Calculated properties

Formula; Space group; System; Theory; Average outward breathing displacement of the defect's nearest neighbours [Å]; max. displacement of host atoms [Å]
Mg4Pt5Sn6; Cm, No. 8; neutral Mg vacancy (site 4 of 4), cell size N_atoms = 45; r2SCAN meta-GGA; 0.037; 0.064
Ti2NbPd; P4/mmm, No. 123; neutral Nb vacancy, cell size N_atoms = 32; r2SCAN meta-GGA; -0.109; 0.109